Calculated properties

zincblende SiC, titanium interstitial (Ti_i), charge +4, no free-carrier scattering
functional: PBEsol (partly with r2SCAN force constants) + T-matrix and Boltzmann transport
remark: the same calculation in r2SCAN missed its lab check on dopants that give free carriers; the defect's scattering is probably a little low; may not be converged in the phonon mesh; from a small supercell, whose images affect the defect strongly
κ_lat(300 K) at a defect concentration of 1×10¹⁷ cm⁻³: 481 W/m-K
κ_lat(300 K) at a defect concentration of 1×10¹⁸ cm⁻³: 469 W/m-K
lattice thermal conductivity κ_l (300 K, 1e19 defects/cm³): 386 W/m-K
lattice thermal conductivity at 300 K for a defect concentration of 1 × 10²⁰ cm⁻³: 209 W/m-K
phonon thermal conductivity at 300 K and a defect density of 1 × 10²¹ cm⁻³: 85.8 W/m-K